In2NP in P3m1, (11-20)-oriented surface, 9.5 Å thick film by PET-OMAD-S (machine-learned potential) -> surface energy σ 0.46 J m-2
BaHfS3 in Pm-3m, neutral Hf vacancy, 40-atom cell by GGA-PBE -> average outward displacement of the defect's nearest neighbors 0.018 angstrom, maximum atomic displacement in the host lattice 0.252 angstrom
C49 TiSi2, (0 0 1)-oriented surface, 3.6 Å thick film by PET-OMAD-S (machine-learned potential) -> surface energy σ 1.88 J m-2
In4TeSeS2 in Cm, 2D sheet, 3-layer stack by DFT-LDA (remark: doubtful) -> VBM depth below vacuum 5.25 eV
Sr2GaTaO6 in I4/m, (100) surface, 8.3 Å film by r2SCAN meta-GGA -> E_vac − E_CBM 2.50 eV
TiZrCN in R3m, B substituting for C, 1 in 7 by GGA-PBEsol -> substitutional energy 0.96 eV
SnSi4 in C2 by HSE06@PBE -> computed bandgap 1.04 eV
Zr4CN3 in Pm-3m by GGA-PBEsol -> a 4.580 angstrom
chalcopyrite CuInS2 in I-42d, (1 1 0)-oriented surface, 7.9 Å thick film by GGA-PBE -> surface energy σ 0.39 J m-2
MnCrFe8B4Si2 in I4/m by GGA-PBE (remark: doubtful: it includes the strain energy of another functional's geometry) -> formation energy referenced to the I4/mcm phases of MnFe4B2Si and CrFe4B2Si 2.357 meV per atom
Mg4SnGe in P4/mmm, substitutional Sb impurity at the Ge site, 1 in every 4 substituted by GGA-PBE (remark: doubtful: it includes the strain energy of another functional's geometry) -> substitutional energy -0.15 eV
BiSbSeTe2 in P1, Sn substituting for Bi (next to 4 Se and 2 Te), 1 in 6 by optB86b-vdW (remark: doubtful: it includes the strain energy of another functional's geometry) -> substitutional energy 0.10 eV
Sn2GeSiO8 in Pmmm by r2SCAN meta-GGA (remark: doubtful: it includes the strain energy of another functional's geometry) -> formation energy referenced to the Pmmm phases of Ge3SiO8 and Sn3SiO8 -3.760 meV per atom
Fe2CoPd in P4/mmm, (1 1 0)-oriented surface, 5.8 Å thick film by GGA-PBE -> workfunction 4.71 eV
CuPt-ordered InGaAs2, (11-20)-oriented surface, 12.5 Å thick film by PBE+D3(BJ) -> computed bandgap 0.73 eV; vs measured: Ga0.5In0.5As (alloy, F-43m): band gap = 0.72 eV (polycrystal, 300 K, direct, n = 5e16 to 2.5e18 cm-3, photoconductivity)
Fe3Al, (110)-oriented slab, ca. 8 Å thick, outermost iron exchanged for ruthenium by r2SCAN meta-GGA -> magnetic moment 1.27 Bohr magnetons per atom